Computed values

formula; symmetry; case; expt.; functional; remark; result
Ti4TeS3; P-6m2; W substituting for Ti (3-fold site), 25% W; -; GGA-PBE; -; density of states within about 0.4 eV of the Fermi level 0.805 states/eV per atom
B1 sodium iodide; -; (110) face, 4.5-Å-thick slab; NaI (Fm-3m): electron affinity 1.5 eV; GGA-PBE; doubtful: the cell isn't fully relaxed; electron affinity 2.34 eV
TiSi2-type titanium digermanide; -; (001) face, 10.9-Å-thick slab; -; GGA-PBE; doubtful: it includes the strain energy of another functional's geometry; surface energy 1.44 J/m²
Mn3Ge; Pm-3m; -; Mn3Ge (hexagonal, P63/mmc): ordered moment 2 μB (for Mn, neutron diffraction); SCAN; -; "density of states within about 0.4 eV of the Fermi level 0.795 states/eV per atom; spin polarisation near the Fermi level -41.73 %; largest spin moment on one atom 2.281 μB"
YPtGa3; I-4m2; -; -; GGA-PBEsol; -; density of states within about 0.4 eV of the Fermi level 0.388 states/eV per atom
SrLi4CTe; R3m; (11-20) face, 4.3-Å-thick slab; -; PET-OMAD-S (machine-learned potential); doubtful: the cells may differ in a second way, such as a distortion that only some of them made, so their differences needn't come from the stated change; surface energy 0.35 J/m²
Co2NiSi6; I4/mmm; (101) face, 14.8-Å-thick slab; -; GGA-PBE; -; work function 4.88 eV
ordered Rb0.5K0.5H; R-3m; (11-20) face, 8.3-Å-thick slab; -; HSE06+D3(BJ); -; computed smallest direct gap 3.139 eV
HfMo2TiO8; Pmmm; -; -; MS2; -; magnetic moment 0.33 μB per atom
rhombohedral germanium(II) telluride; -; -; a = 4.164, c = 10.69 Å (rhombohedral, 298 K, hexagonal axes); GGA-PBEsol; -; "lattice constant a 4.158 Å; lattice constant c 10.51 Å"
thallium bismuth disulfide (TlBiS2); R-3m; neutral Bi monovacancy, 28-atom supercell at +1.5% equibiaxial strain parallel to (0001), pure elements as reservoirs; -; RPBE; doubtful: it includes the strain energy of another functional's geometry; formation energy 3.01 eV
TaWSi4; Cmmm; -; -; GGA-PBE; -; density of states within about 0.4 eV of the Fermi level 0.247 states/eV per atom
ordered Li2Se0.75S0.25; Pm-3m; -; -; GGA-PBE; -; formation energy -1.29 eV per atom
2H-moly disulfide; P6_3/mmc; In on the Mo site, biaxial ε∥ = +1% on (0001), doping level 1/8; -; DFT-LDA; doubtful; "net spin moment of the cell 0.000 μB; largest spin moment on one atom 0.000 μB"
LaAl2Pb2; P-3m1; neutral Al-on-Pb antisite, 30-atom cell, from the pure elements; -; SevenNet-l3i5 (machine-learned potential); -; formation energy -0.47 eV
Bi3Te2Se; P3m1; neutral Se antisite on the Bi site (site 6 of 6), 36 atoms/cell; -; DFT-LDA; -; computed gap between filled and empty levels 0.000 eV
InSe; R3m; sheet, 1 layer; -; r²SCAN+rVV10; -; ionization energy 6.32 eV
Zr2AlN MAX phase; -; neutral Al monovacancy, 32 atoms per supercell, pure elements as reference; -; PET-OMAD-S (machine-learned potential); -; formation energy 2.69 eV
LuFeNiB2C; I-4m2; -; -; GGA-PBE; doubtful: it includes the strain energy of another functional's geometry; energy of mixing from LuNi2B2C and LuFe2B2C in the I4/mmm structure 38.81 meV/atom
TaWMo2S8; Pmm2; I on the S site (next to 1 Mo and 2 W), substitution level 1/16; -; DFT-LDA; doubtful: it includes the strain energy of another functional's geometry; substitution energy 1.22 eV
Ti5VC6; C2/m; (010) face, 13.6-Å-thick slab; -; PET-OMat-S (machine-learned potential); -; surface energy 3.28 J/m²
Al3InAsSb3; R3m; (11-20) surface, 17.3 Å film; -; HSEsol; -; computed smallest direct gap 0.901 eV
copper monoxide (CuO); P4_2/mmc; (101) face, 7.6-Å-thick slab; CuO (tenorite, C2/c): work function 5.3 eV; GGA-PBEsol; -; work function 5.40 eV
tetragonal rutile tin(IV) oxide; -; Al on the Sn site, substitution level 1/8; -; SevenNet-0 (machine-learned potential); -; substitution energy -1.85 eV
ordered Si0.5Sn0.375Ge0.125; P-43m; -; -; GGA-PBE; -; bulk modulus 59 GPa
B2TaNbO8; I-4m2; neutral Ta antisite on the Nb site, 48 atoms/cell; -; HSE06@PBE; -; "computed widest gap near the Fermi level 5.003 eV; computed gap between filled and empty levels 5.003 eV"
cadmium metaarsenate (CdAs2O6); P-31m; (11-20) face, 4.9-Å-thick slab; -; GGA-PBEsol; -; electron affinity 5.43 eV
Sb2SSeI2; P2_1/m; -; -; PET-OMat-S+D3(BJ) (machine-learned potential); -; formation energy -0.51 eV per atom
modderite (cobalt monoarsenide); -; -; -; GGA-PBE; -; magnetic moment 0.13 μB per atom
InAl2Sb3; P3m1; (11-20) face, 8.9-Å-thick slab; -; r2SCAN meta-GGA; -; computed band gap 1.06 eV
MgMn4O6; P-1; neutral interstitial F, 33 atoms/cell; -; HSE03; -; "computed widest gap near the Fermi level 1.823 eV; computed gap between filled and empty levels 1.823 eV; net spin moment of the cell 5 μB; largest spin moment on one atom 3.975 μB"
B1 hafnium(IV) carbide; -; (110) face, 8.2-Å-thick slab; -; GGA-PBE; -; "mean distance to the nearest neighbour 2.249 Å; distance between the film's outermost nuclei 6.477 Å; shortest distance between two atoms 2.188 Å"